Sc2RhAu6 (C2/m, #12) by r²SCAN => 400–700 nm absorption cross section per volume of a sphere in water in the small-particle limit 14 μm²/μm³, 700–1350 nm absorption cross section per volume of a sphere in water in the small-particle limit 5.5 μm²/μm³
La5Co2 (C2/c, #15) by r²SCAN => elastic stiffness C46 -1.5 GPa
ZnAl (Cm) by r²SCAN => E_form 0.04 eV/atom
alpha-MnAs (P63/mmc) by r²SCAN => number of 3d electrons per manganese atom in filled states 5.5, manganese 3d band centre (filled states only, Fermi level at zero) -3.46 eV, number of 4s electrons per arsenic atom in filled states 1.8, arsenic 4s band centre (filled states only, Fermi level at zero) -11.51 eV, number of 4p electrons per arsenic atom in filled states 4.0, arsenic 4p band centre (filled states only, Fermi level at zero) -3.66 eV
ScCo6Zn6 (Immm, #71) by r²SCAN => elastic shear modulus 56.8 GPa, E 149 GPa, Poisson ratio (ν) 0.31, theoretical density 7.68 g/cm³, bulk modulus B 133 GPa, AU 1.8
enargite-type copper selenophosphate by r²SCAN => a-axis hole effective mass 0.35 m_0, hole mass along the b-axis 1.1 m_0, hole effective mass along the c axis 1.4 m_0
Sr2GdMoO6 (P21/c, #14) by r²SCAN+U => avg. Bader charge (Sr) 1.62 e, avg. Bader charge (Gd) 2.11 e, avg. Bader charge (Mo) 2.67 e, avg. Bader charge (O) -1.33 e
NbTe3 (P21/m) by r²SCAN+rVV10 => avg. Bader charge (Nb) 1.29 e, avg. Bader charge (Te) -0.43 e
C12H13FO4 (P21) by r²SCAN+rVV10 => number of 2p electrons per fluorine atom in filled states 5.3, fluorine 2p band centre (filled states only, valence band top at zero) -5.53 eV
PtAu8 (I4/mmm, #139) by r²SCAN (remark: metallic, and in good metals electrons carry most of the heat) => B/G 6.27, vl 3.26 km s⁻¹, transverse speed of sound 1.18 km s⁻¹, average elastic wave velocity vm 1.34 km s⁻¹, Debye characteristic temperature 155 K, minimum lattice thermal conductivity κ_min 0.47 W/(m K)
Sr2CaAl2P4 (C2/m) by r²SCAN => Ca NQCC (absolute value) 4.02 MHz, highest zero-field quadrupole resonance frequency of the Ca nuclei 0.861 MHz, principal EFG component Vzz at the Al site -2.00 ×10²¹ V/m², ηQ(Al) 0.28, Al NQCC (absolute value) 7.09 MHz, highest zero-field quadrupole resonance frequency of the Al nuclei 2.09 MHz
Na3Cr2ZrS6 (C2/m, #12) by r²SCAN => E_form -1.40 eV/atom